Computed values

r2SCAN+rVV10 run on low-cristobalite SiO2(101) with 4.9 single silanol groups per square nanometre, reaction O-Y(MeCp)2* + O3 → O-Y(MeCp)(MeCpO3)* (oxidant's insertion; following O-H* + Y(MeCp)3 → O-Y(MeCp)2* + MeCpH; the grafted Y is bonded to one O and one OH of the surface), surface supercell of 1.63 nm² finished: Bader charge of the reacting Y atom at the transition state = 2.07 e